Computed values

| Crystal | Space group | Case | Functional | Result |
|---|---|---|---|---|
| Sr₂TiRuO₆ | P4/mmm, tetragonal | at 10 GPa | DFT (PBE) | net magnetization 0.07 μ_B/atom |
| Ge₂Si₃C₃Sn₂ | R3m, rhombohedral | (0001) biaxial strain, ε = +1.6% | DFT (PBE) | N(E) within ~0.2 eV of EF 0.101 states/eV per atom; strain energy per atom 5.948 meV/atom; ⟨σ∥⟩ (tension positive) 3.442 GPa |